Calculated properties

ferroelectric orthorhombic HfO2, pair made of a La-for-Hf substitution and a Ta-for-Hf substitution, charge -3, spin 1/2, about C1 symmetry, nucleus: Hf with 7 O at 2.07 to 2.50 Å, 3.05 Å from the atom with the most spin / hybrid DFT (HSE06) (remark: the electron may be partly the host's own) / atomic spin population (Voronoi partitioning) 0.096 electrons / integrated s spin density inside the atomic PAW sphere 0.001 electrons / spin-up minus spin-down p occupation in the atom's PAW sphere 0.002 electrons / atomic d spin population ρd (PAW sphere) 0.063 electrons
3C-SiC in F-43m, cubic, Mn-for-Si substitution, 3C polytype, charge -1, spin 2, about Cs symmetry, nucleus: Mn with 4 C at 2.01 to 2.02 Å, part of the defect and with the most spin / hybrid DFT (HSE06) / atomic spin population (Voronoi partitioning) 3.817 electrons / integrated s spin density inside the atomic PAW sphere 0.029 electrons / spin-up minus spin-down p occupation in the atom's PAW sphere 0.067 electrons / atomic d spin population ρd (PAW sphere) 3.577 electrons
Hf1 O4 Zr1 in Pc, monoclinic, pair made of a C-for-O substitution and a C-for-O substitution, polar orthorhombic phase, Hf and Zr in alternate (001) planes, charge +1, spin 1/2, on the O site with 2 Hf and 2 Zr at a mean 2.19 Å and the O site with 2 Hf and 2 Zr at a mean 2.19 Å, about C1 symmetry, nucleus: C with 1 C at 1.30 Å, 2 Zr at 2.27 to 2.32 Å and 2 Hf at 2.52 to 2.89 Å, part of the defect, 1.3 Å from the atom with the most spin / r2SCAN on HSE06 geometries (remark: this charge is never the stable one) / atomic spin population (Voronoi partitioning) 0.221 electrons
monoclinic ZrO2 in P21/c, Ta on Zr's site next to Y on Zr's site, charge +1, spin 1/2, about C1 symmetry, nucleus: Y with 7 O at 2.18 to 2.36 Å, part of the defect, 2.36 Å from the atom with the most spin / PBEsol on HSE06 geometries / atomic spin population (Voronoi partitioning) -0.004 electrons
cubic GaP, pair made of a N-for-P substitution and a Ga-site vacancy, charge -2, spin 1/2, about C1 symmetry, nucleus: Ga with 4 P at 2.34 to 2.38 Å, 2.34 Å from the atom with the most spin / r2SCAN on HSE06 geometries / atomic spin population (Voronoi partitioning) 0.004 electrons
diamond cubic Si in Fd-3m, cubic, pair made of Au on a lattice site and Bi on a lattice site, charge +1, spin 3/2, about C3v symmetry, nucleus: Si with 3 Si at 2.34 Å and 1 Au at 2.41 Å, 2.41 Å from the atom with the most spin, mean of 3 alike / hybrid DFT (HSE06) (remark: the ground state is unsure) / atomic spin population (Voronoi partitioning) 0.293 electrons / integrated s spin density inside the atomic PAW sphere 0.009 electrons / spin-up minus spin-down p occupation in the atom's PAW sphere 0.110 electrons / atomic d spin population ρd (PAW sphere) 0.006 electrons
tetragonal SrTiO3 in I4/mcm, tetragonal, Pd-for-Ti substitution, charge -1, spin 1/2, about C1 symmetry, nucleus: Pd with 6 O at 1.99 to 2.13 Å, part of the defect and with the most spin / hybrid DFT (HSE06) (remark: some of the distortion may be the host's own) / atomic spin population (Voronoi partitioning) 0.634 electrons / integrated s spin density inside the atomic PAW sphere 0.001 electrons / spin-up minus spin-down p occupation in the atom's PAW sphere -0.003 electrons / atomic d spin population ρd (PAW sphere) 0.637 electrons
ZB GaAs, pair made of a N-for-As substitution and a S-for-As substitution, charge 0, spin 1/2, about Cs symmetry, nucleus: Ga with 1 N at 2.08 Å, 2 As at 2.55 Å and 1 S at 2.72 Å, with the most spin / DD-PBE0 on HSE06 geometries (remark: this charge is never the stable one; probably depends on the cell's size) / atomic spin population (Voronoi partitioning) 0.188 electrons
zinc-blende InP, pair made of an O-for-P substitution and an O-for-P substitution, charge +1, spin 1/2, about Cs symmetry, nucleus: P with 4 In at 2.55 to 2.62 Å, 2.62 Å from the atom with the most spin, mean of 2 alike / hybrid DFT (HSE06) (remark: this charge is never the stable one) / atomic spin population (Voronoi partitioning) 0.111 electrons / integrated s spin density inside the atomic PAW sphere 0.009 electrons / spin-up minus spin-down p occupation in the atom's PAW sphere 0.057 electrons
α-Ge, interstitial Fe atom, at the measured lattice, charge +1, spin 3/2, about C3v symmetry, nucleus: Ge with 4 Ge at 2.45 to 2.53 Å and 1 Fe at 2.79 Å, 2.79 Å from the atom with the most spin, mean of 3 alike / hybrid DFT (HSE06) / atomic spin population (Voronoi partitioning) 0.005 electrons / integrated s spin density inside the atomic PAW sphere 0.003 electrons / spin-up minus spin-down p occupation in the atom's PAW sphere 0.003 electrons
hexagonal La2O3, vanadium-for-La substitution, charge +1, spin 1/2, about Cs symmetry, nucleus: La with 7 O at 2.32 to 2.73 Å, 3.39 Å from the atom with the most spin / r2SCAN on HSE06 geometries / atomic spin population (Voronoi partitioning) 0.006 electrons
zinc-blende SiGe, Hg-for-Si substitution, an ordered alloy, charge +1, spin 3/2, about Td symmetry, nucleus: Si with 4 Ge at 2.40 Å, 6.8 Å from the atom with the most spin, mean of 12 alike, the higher in isotropic coupling's size of 2 such / PBEsol on HSE06 geometries (remark: the ground state is unsure; probably depends on the cell's size; sensitive to the k-mesh) / atomic spin population (Voronoi partitioning) 0.005 electrons